Simulation summary

compound, case, theory, remark, "infrared intensity (per cell, field normal to the surface) [km/mol]"
amorphous SiO2 with 4.1 OH per nm², "band of the O-H stretch of hydrogen-bonded OH bonded to Hf (one mode per cell) at the reacting site before the step O-H* + O-Hf(OH)3* → (O)2Hf(OH)2* + H2O (earlier: HfCl4 binds at O-H and loses Cl as HCl, then H2O replaces the grafted group's Cl with OH, releasing HCl (three times)), 1.5 nm² cell", PBEsol, "not checked against measurements; one small patch, and a learned potential made the glass", 97
OH-terminated amorphous InGaZnO4 (6.9 OH nm⁻²), "band of the O-H stretch of OH bonded to Ga (one mode per cell) at the reacting site before the step O-H* + O-AlMe2* → (O)2AlMe* + CH4 (earlier: AlMe3 monomer binds at O-H and loses Me as CH4), lateral cell size 1.2 nm²", rev-vdW-DF2, "not checked against measurements; one small patch, and a learned potential made the glass", 6.1
H-terminated Si(100)-(2×1) (one H per dimer atom), "band of the bend of SiH bonded to three Si (6 modes per cell) at the reacting site before the step Si-H* + CoCp2 → Si-C5H5* + CoH(C5H5), lateral cell size 1.2 nm²", PBEsol, not checked against measurements, 0.4
(0001) face of beta-Si3N4 carrying 6.0 NH2 sites and 6.0 NH sites per nm², "band of the C-C stretch of CH bonded to two C (mixed with the bend of CH bonded to two C; the 2nd highest in wavenumber of 3 such; one mode per cell) at the reacting site after the step N-H* + SiPh(OMe)3 → N-SiPh(OMe)2* + MeOH, lateral cell size 1.5 nm²", rev-vdW-DF2, not checked against measurements; the product may have lower forms, 0.3